Simulation summary

the [Bi(H2PO4)(H2O)7]²⁺ complex in water (square antiprismatic, singlet, ligand bound by 1 phosphoryl O, protonated at phosphoryl O ×2; ligand, in any protonation state: phosphate) was studied in B3LYP-D4/C-PCM with 12 explicit outer waters, where its mean length of the Bi–O bonds to the ligand's phosphoryl donors equals 2.309 Å, its mean Bi–O(aqua) distance equals 2.573 Å, its hydrogen-bond number NHB (donor: solute, acceptor: outer waters) equals 14 and its number of hydrogen bonds donated to the solute by outer-shell water molecules equals 7.